First-principles data

Within transition-state theory on optB88-vdW//r2SCAN+rVV10, the reaction NH2* + aniline → NHPh* + NH3 on SiO2(101) (α-cristobalite, NH2 coverage 4.9 nm⁻²) (10 Pa gas pressure, 1.63 nm² cell) (remark: r2SCAN+rVV10 missed its lab check on sticking probabilities; the slab has a lower form; the surface is metastable, as it has a lower form) is found to have an Arrhenius activation energy referenced to the adsorbed state at 250 °C of 1.42 eV, a log10 k_fwd (k_fwd in s⁻¹, adsorbed reactant) at 250 °C of -2.0, a log10(k_rev/s⁻¹) at 250 °C of -1.6 and a log10 γ (γ = reaction probability per collision) at 250 °C of -12.2.